DFT results

- rhombohedral SrSn₃ (space group R-3m), r2SCAN-relaxed structure: GGA-PBEsol ballistic conductance per area (across the (0001) plane) 0.298 ×10¹⁵ S/m², ballistic conductance per area (across the (10-10) plane) 0.269 ×10¹⁵ S/m², ballistic conductance per area (across the (11-20) plane) 0.273 ×10¹⁵ S/m², ballistic conductance per area (across the (10-11) plane) 0.269 ×10¹⁵ S/m²
- B2 ScRh, r2SCAN-relaxed structure: GGA-PBEsol ballistic conductance per area (across the (001) plane) 0.446 ×10¹⁵ S/m², ballistic conductance per area (across the (110) plane) 0.465 ×10¹⁵ S/m², ballistic conductance per area (across the (111) plane) 0.471 ×10¹⁵ S/m²
- LaNi2Sn2 (space group P4/nmm), r2SCAN structure: r2SCAN+SOC ballistic conductance per area (across the (001) plane) 0.428 ×10¹⁵ S/m², ballistic conductance per area (across the (100) plane) 0.593 ×10¹⁵ S/m², ballistic conductance per area (across the (110) plane) 0.607 ×10¹⁵ S/m², ballistic conductance per area (across the (101) plane) 0.588 ×10¹⁵ S/m², ballistic conductance per area (across the (111) plane) 0.599 ×10¹⁵ S/m²
- ε-TiH2 (space group I4/mmm), r2SCAN structure: HSE06 ballistic conductance per area (across the (001) plane) 0.480 ×10¹⁵ S/m², ballistic conductance per area (across the (100) plane) 0.454 ×10¹⁵ S/m², ballistic conductance per area (across the (110) plane) 0.428 ×10¹⁵ S/m², ballistic conductance per area (across the (101) plane) 0.461 ×10¹⁵ S/m², ballistic conductance per area (across the (111) plane) 0.450 ×10¹⁵ S/m²